{"compound": "baddeleyite-type HfO2", "system": "La_Hf, charge +2, spin 3/2, about C1 symmetry, nucleus: Hf with 7 O at 2.00 to 2.31 Å, 6.61 Å from the atom with the most spin", "method": "HSE06 hybrid DFT", "remark": "a lower, rearranged state exists; the isotropic part lacks core polarization", "principal ¹⁷⁷Hf hyperfine value (smallest in size) [MHz]": -7.21, "principal ¹⁷⁷Hf hyperfine value (middle in size) [MHz]": -8.03, "principal ¹⁷⁷Hf hyperfine value (largest in size) [MHz]": -8.76}